First-principles data

Calculations on Pd5In (P-62m) with HSE06 hybrid DFT yield a volume of 15.7 Å³ per atom.
With PET-MAD-S 1.6 (machine-learned potential), we obtain for Ag2BeGeS4 (I-4, no. 82) a volume of 19.8 Å³ per atom.
With DFT (PBEsol), we obtain for ordered Sr0.75Ca0.25O (P-43m, no. 215) a volume of 20.2 Å³ per atom.
With DFT (PBEsol), we obtain for Ba2SeTe (R-3m) a volume of 38.3 Å³ per atom.
With PET-MAD-S 1.6 (machine-learned potential), we obtain for CaCd2Te5Zn2 (R3m, no. 160) ([0001] axis strained uniaxially by -1.5%) a volume of 33.8 Å³ per atom.
With WC, we obtain for ordered In0.5Ga0.25Al0.25P (P3m1, no. 156) a volume of 23.2 Å³ per atom.
Calculations on ordered Mg0.5Zn0.5Sr (P4/mmm, no. 123) with HSE06 hybrid DFT yield a volume of 33.7 Å³ per atom.
Calculations on BaO4Sn3 (P-62c, no. 190) with MACE-MPA-0 (machine-learned potential) yield a volume of 20.1 Å³ per atom.
With PET-OMat-S (machine-learned potential), we obtain for CaCu2Ni (R3m, no. 160) a volume of 17.7 Å³ per atom.
Calculations on Nb2Sb3Ta (Imm2, no. 44) (at 6 GPa) with MACE-MPA-0 (machine-learned potential) yield a volume of 20.7 Å³ per atom.
With vdW-DF3-opt2, we obtain for CaCuTeF (P4/nmm) (+0.75% biaxial strain in the (001) plane) a volume of 18.7 Å³ per atom.
Calculations on Mg2Pb2S5Sn (R3m, no. 160) with HISS yield a volume of 22.4 Å³ per atom.
Calculations on BCaPd3 (P4mm, no. 99) with mBEEF yield a volume of 15.6 Å³ per atom.
Calculations on ScGaAl2N4 (Cmmm) (+1% biaxial strain in the (100) plane) with PET-OMat-S (machine-learned potential) yield a volume of 9.8 Å³ per atom.
With OFR2, we obtain for HfZn7 (Fm-3m, no. 225) a volume of 15.4 Å³ per atom.
With PET-MAD-S 1.6 (machine-learned potential), we obtain for AgZrZnSn (Pmmm) a volume of 18.8 Å³ per atom.
With optPBE-vdW, we obtain for RhSiY (P4/nmm, no. 129) a volume of 19.0 Å³ per atom.
With DFT-LDA, we obtain for SSeTeZn3 (Cc, no. 9) a volume of 22.4 Å³ per atom.
Calculations on Co3Ta2V (R-3m, no. 166) with HSE06 hybrid DFT yield a volume of 12.8 Å³ per atom.
With SevenNet-l3i5 (machine-learned potential), we obtain for BaMg2O3 (P-3m1, no. 164) a volume of 13.1 Å³ per atom.
With rSCAN, we obtain for AuPt2Zn3 (P4/mmm, no. 123) a volume of 14.7 Å³ per atom.
With DFT (PBEsol), we obtain for MgPtPd2 (P4/mmm) (-1% biaxial strain in the (001) plane) a volume of 14.8 Å³ per atom.
With r2SCAN meta-GGA, we obtain for MgSc2N (R-3m) a volume of 17.7 Å³ per atom.
Calculations on SrPb3S4 (R-3m) (-0.5% uniaxial strain along [1-100]) with HSE06 hybrid DFT yield a volume of 26.8 Å³ per atom.
Calculations on GeSi2 (I41/amd, no. 141) (at 1.5 GPa) with r2SCAN meta-GGA yield a volume of 20.5 Å³ per atom.
Calculations on O4SnSr2 (Pbam, no. 55) with PBEsol+D3(BJ) yield a volume of 14.4 Å³ per atom.
Calculations on BaGe2PtZn (I-4m2, no. 119) with HSE06 hybrid DFT yield a volume of 21.3 Å³ per atom.
With HISS, we obtain for SnPb2S2I2 (C2/m) a volume of 34.6 Å³ per atom.
With DFT (PBEsol), we obtain for O2TeY2 (I4/mmm, no. 139) ((110) plane strained biaxially by +1.6%) a volume of 19.1 Å³ per atom.
Calculations on Hg2LiSe4Tl (I-42m, no. 121) with optB88-vdW yield a volume of 29.6 Å³ per atom.
Calculations on SiGe (I213) with PET-OMat-S (machine-learned potential) yield a volume of 19.9 Å³ per atom.
With MACE-MPA-0 (machine-learned potential), we obtain for ordered Sr1.5Ca0.5HgGe (P-4m2, no. 115) a volume of 29.3 Å³ per atom.